First-principles data

compound, space group, system, theory, remark, result
BP, P-6m2, -1% biaxial strain in the (0001) plane, GFN1-xTB (tight binding), -, orientationally averaged effective hole mass (harmonic average) 0.293 m_e; elastic strain energy 5.835 meV/atom; direction-averaged in-plane stress σip (positive for tension) -6.035 GPa
Mo2TlScO8, P-3m1, -, LDA, doubtful, orientationally averaged effective hole mass (harmonic average) 1.179 m_e
Al4ZnMgO8, Cm, -1.5% biaxial strain in the (001) plane, PBE+D3, doubtful, orientationally averaged effective hole mass (harmonic average) 3.096 m_e
YGaAlN3, P3m1, on the lattice of InGaAlN3, PBEsol, -, orientationally averaged effective hole mass (harmonic average) 0.942 m_e
SnCdO3, C2/m, -2.4% uniaxial strain along [010], r2SCAN, doubtful, orientationally averaged effective hole mass (harmonic average) 1.423 m_e
ScYSi2O7, C2/m, C2 order with 67% unlike pairs, PBE, doubtful, orientationally averaged effective hole mass (harmonic average) 2.422 m_e
Pb4S3Se, P2/c, -, mBJ, doubtful, orientationally averaged effective hole mass (harmonic average) 0.190 m_e
TiHfSr3O7, I4mm, -, WC, -, orientationally averaged effective hole mass (harmonic average) 1.387 m_e
rock-salt RbBr, Fm-3m, -1% uniaxial strain along [001], PBE+D3(BJ), -, orientationally averaged effective hole mass (harmonic average) 1.377 m_e; elastic strain energy 0.848 meV/atom; uniaxial stress σ (positive in tension) -0.387 GPa
CsCl-type AuCs, Pm-3m, -, PBE+SOC, -, orientationally averaged effective hole mass (harmonic average) 0.224 m_e
calcite-type InBO3, -, -, r2SCAN, -, orientationally averaged effective hole mass (harmonic average) 1.566 m_e
Ti2ZrHfO8, C222, -1.5% uniaxial strain along [010], r2SCAN, doubtful, orientationally averaged effective hole mass (harmonic average) 2.399 m_e